First-principles data

ZnInGaO4 (indium gallium zinc oxide) (space group #160), W-on-Zn substitution (W_Zn), ordered approximant, net defect charge +4 e by r2SCAN => W displacement from the ideal lattice site 0.05 angstrom
3C-silicon carbide (space group #216), W-on-C substitution (W_C), q = +4, W displaced from the lattice site on relaxation, similar to a vacancy–interstitial complex by r2SCAN => W displacement from the ideal lattice site 1.48 angstrom
cubic boron arsenide, W-on-B substitution (W_B), q = -1, W displaced from the lattice site on relaxation, similar to a vacancy–interstitial complex by r2SCAN (remark: rough, as its electronic state depends on the k-points) => W displacement from the ideal lattice site 2.00 angstrom
zinc-blende GeSi, W-on-Ge substitution (W_Ge), ordered host lattice, charge-neutral defect, N↑ − N↓ = 2 by r2SCAN => W displacement from the ideal lattice site 0.00 angstrom